{"compound": "InGaZnO4 quenched into the amorphous state at 3 K ps⁻¹", "system": "O atom (of a hydroxyl; neighbours Zn at 2.02 Å (which has 4 O), In at 2.17 Å (5 O), In at 2.32 Å (5 O); H at 0.990 Å; 0.99 Å from the defect) at interstitial H (charge -1; as a hydroxyl; nearest metals In at 2.5 Å, Zn at 2.6 Å, In at 2.6 Å, Ga at 2.8 Å and Zn at 2.8 Å)", "method": "DFT (r2SCAN)", "remark": "not checked against measurements; a learned potential made the glass; it may ionize in a larger cell; metals trap two of the electrons, and in HSE06 such forms are almost never as stable as charge +1; without the cell's charged background, about 0.2 eV higher per unit of positive charge; with the core hole its sign may differ", "initial-state ΔBE(O 1s) vs. the O mean in the defect-free film [eV]": 1.29, "change in the atom's initial-state O 1s binding energy on introducing the defect [eV]": 1.77}
{"compound": "In2O3 (amorphous)", "system": "O atom (bonded to 4 In; 2.74 Å from the defect) at an O vacancy holding two H (charge 0; as two H on metals; the missing O was bonded to 4 In; nearest metals In at 1.8 Å, In at 2.4 Å, In at 2.5 Å, In at 3.1 Å and In at 3.7 Å)", "method": "DFT (r2SCAN)", "remark": "not checked against measurements; a learned potential made the glass; with the core hole its sign may differ", "initial-state ΔBE(O 1s) vs. the O mean in the defect-free film [eV]": -0.28, "change in the atom's initial-state O 1s binding energy on introducing the defect [eV]": -0.35}
{"compound": "amorphous 1:3:6 indium-gallium-zinc oxide", "system": "O atom (neighbours Ga at 1.88 Å (which has 4 O), Zn at 2.03 Å (3 O), Zn at 2.06 Å (4 O), Zn at 2.34 Å (5 O); 2.49 Å from the defect) at an O vacancy holding one H (charge +1; as H on metal; the missing O was bonded to 1 Ga and 3 Zn; nearest metals Zn at 1.7 Å, Zn at 1.9 Å, Zn at 2.2 Å, Ga at 2.9 Å and Zn at 2.9 Å)", "method": "DFT (r2SCAN)", "remark": "not checked against measurements; a learned potential made the glass; without the cell's charged background, about 0.2 eV higher per unit of positive charge; with the core hole its sign may differ", "initial-state ΔBE(O 1s) vs. the O mean in the defect-free film [eV]": 0.64, "change in the atom's initial-state O 1s binding energy on introducing the defect [eV]": 0.62}
{"compound": "amorphous 2:1:1 indium-gallium-zinc oxide", "system": "O atom (bonded to 1 In, 1 Ga and 1 Zn; 3.49 Å from the defect) at interstitial H (charge -1; as a hydroxyl; nearest metals Ga at 2.3 Å, Ga at 2.4 Å, Zn at 2.6 Å, Zn at 2.6 Å and Zn at 2.6 Å)", "method": "DFT (r2SCAN)", "remark": "not checked against measurements; a learned potential made the glass; it may ionize in a larger cell; metals trap two of the electrons, and in HSE06 such forms are almost never as stable as charge +1; without the cell's charged background, about 0.2 eV higher per unit of positive charge; with the core hole its sign may differ", "initial-state ΔBE(O 1s) vs. the O mean in the defect-free film [eV]": -0.40, "change in the atom's initial-state O 1s binding energy on introducing the defect [eV]": 0.13}